We ran r²SCAN+U+rVV10 on Fe₂Mn₂O₅ (P3m1) and found that its magnetic moment is 0.00 μB/atom. We ran r²SCAN on Co4Zn (I4/m) and found that its magnetic moment is 1.39 μB/atom.